DFT results

formula, system, theory, remark, zero-point energy [eV]
gaseous Ru(O2CH)2⁺, "quartet, cation of: bis(formato)ruthenium", ωB97X-D3(BJ), -, 1.310
gaseous CaF2, name: calcium difluoride, ωB97X-D3(BJ), -, 0.072
gaseous P(NCO)3⁺, "doublet, cation of: tris(isocyanato)phosphine", ωB97X-D3(BJ), -, 1.195
gaseous RuHF, name: fluorohydridoruthenium, ωB97X-D3(BJ), a ground state's spin is unsure, 0.170